{"formula": "C5H2BrI2N", "sg": "Pnma", "xc": "r2SCAN+rVV10", "principal EFG component Vzz at the N site [×10²¹ V/m²]": -8.80, "quadrupole asymmetry parameter for nitrogen": 0.29, "unsigned quadrupole coupling constant (QCC) of N [MHz]": 4.35, "highest N NQR frequency [MHz]": 3.58, "principal EFG component Vzz at the Br site [×10²¹ V/m²]": 78.6, "quadrupole asymmetry parameter for bromine": 0.15}
{"formula": "AlGa2Ta", "sg": "I4/mmm", "xc": "r2SCAN", "⟨q_Bader⟩(Ta) [e]": -0.08, "⟨q_Bader⟩(Ga) [e]": -0.39, "⟨q_Bader⟩(Al) [e]": 0.87}
{"formula": "TlPuC2O6", "sg": "C2/c", "xc": "r2SCAN", "magnitude of ms(Pu) with SOC [μ_B]": 4.29}
{"formula": "AgRhSrGe", "sg": "P4/nmm", "xc": "r2SCAN", "⟨q_Bader⟩(Sr) [e]": 1.39, "⟨q_Bader⟩(Rh) [e]": -0.60, "⟨q_Bader⟩(Ag) [e]": -0.47, "⟨q_Bader⟩(Ge) [e]": -0.32}
{"formula": "AuCu4Dy", "sg": "F-43m", "xc": "r2SCAN", "ε2 at 0.5 eV excluding the intraband (Drude) term": 165, "ε2 at 0.75 eV excluding the intraband (Drude) term": 54, "ε2 at 1 eV excluding the intraband (Drude) term": 22, "ε2 at 1.25 eV excluding the intraband (Drude) term": 7.5, "ε2 at 1.5 eV excluding the intraband (Drude) term": 6.8, "ε2 at 2 eV excluding the intraband (Drude) term": 12}
{"formula": "Tc2As3", "sg": "P-1", "xc": "r2SCAN", "ε2 at 3 eV excluding the intraband (Drude) term": 19, "ε2 at 5 eV excluding the intraband (Drude) term": 17}
{"formula": "AlMo4Nb5", "sg": "P4/mmm", "xc": "r2SCAN", "ε2 at 3 eV excluding the intraband (Drude) term": 21, "ε2 at 5 eV excluding the intraband (Drude) term": 18}
{"formula": "K3Ce3CrS8", "sg": "R-3m", "xc": "r2SCAN+rVV10", "heat of formation [eV atom⁻¹]": -1.84}